Simulation summary

compound & case & functional & remark & result \\
\hline
BCl3 adsorbed on Si(100)-(2×1), with one OH and one H on each dimer, and every OH on the same side of the row & coverage 0.85 per nm², intact & RPA@PBEsol//r2SCAN+rVV10 & not checked against measurements; at best metastable, as a reacted form is lower in r2SCAN+rVV10 & ΔE_ads (negative means binding) -0.93 eV \\
amorphous SiO2 bearing 4.1 OH per nm², with adsorbed B2H6 & molecular adsorbate, areal density 0.69 nm⁻² & rev-vdW-DF2//r2SCAN+rVV10 & the same calculation in r2SCAN+rVV10 missed its lab check; one small patch, and a learned potential made the glass; the surface is metastable, as it has a lower form & ΔE_ads (negative means binding) -0.39 eV \\
AlMe3 adsorbed on bare monoclinic HfO2(001) & molecular adsorbate, areal density 0.95 nm⁻² & HSE06-D3//r2SCAN+rVV10 & not checked against measurements; counts from the monomer, though the vapour can be largely dimers; the surface is metastable, as it has a lower form; at best metastable, as a reacted form is lower in r2SCAN+rVV10 & ΔE_ads (negative means binding) -2.51 eV \\
Ru(0001) with adsorbed CH3CH2CHCH2 & - & rev-vdW-DF2 & this method missed its lab check & binding energy to the surface (negative if bound) -1.59 eV; formation energy with CH4(g) and H2(g) as reference states 1.88 eV \\
Al(NMe2)3 adsorbed on bare Mo(110) & coverage 0.89 per nm², intact & vdW-DF2 & the same calculation in r2SCAN+rVV10 missed its lab check; counts from the monomer, though the vapour can be largely dimers & ΔE_ads (negative means binding) -1.85 eV \\
amorphous Al2O3 bearing 7.2 OH per nm², with adsorbed NH3 & molecular adsorbate, areal density 0.90 nm⁻² & ωB97M-V//r2SCAN+rVV10 & not checked against measurements; one small patch, and a learned potential made the glass; the surface is metastable, as it has a lower form & ΔE_ads (negative means binding) -1.22 eV \\
AlMe3 adsorbed on β-Si3N4(0001) with 6.0 Si-H and 6.0 NH per nm² & coverage 0.67 per nm², intact & RPA@PBEsol//r2SCAN+rVV10 & not checked against measurements; counts from the monomer, though the vapour can be largely dimers & ΔE_ads (negative means binding) -0.78 eV \\
ZnEt2 adsorbed on bare rutile TiO2(110) & molecular adsorbate, areal density 0.87 nm⁻² & HSE06-D3//r2SCAN+rVV10 & not checked against measurements; depends on the slab's thickness; at best metastable, as a reacted form is lower in r2SCAN+rVV10 & ΔE_ads (negative means binding) -1.13 eV \\